Simulation summary

Formula	Space group	Method	Result
Ta₂NbSi	Ama2	WC	near-Fermi-level density of states (DOS, window half-width ≈ 0.2 eV) 1.117 states/eV per atom
YNiGa	P6₃/mmc	PBEsol	average volume per atom 17.9 Å^3/atom